Calculated properties

monoclinic Ag2BaSiTe2Se2 in C2 by r2SCAN+rVV10 => elastic constant (C44) 16.3 GPa, elastic constant (C55) 17.3 GPa, elastic constant (C66) 16.6 GPa, elastic constant (C15) -10.6 GPa, elastic constant (C25) -7.6 GPa, elastic constant (C35) -12.9 GPa
triclinic W3V2 in P-1 by r2SCAN => elastic constant (C44) 105 GPa, elastic constant (C55) 100 GPa, elastic constant (C66) 87.6 GPa, elastic constant (C14) 4.6 GPa, elastic constant (C15) -26.6 GPa, elastic constant (C16) -9.1 GPa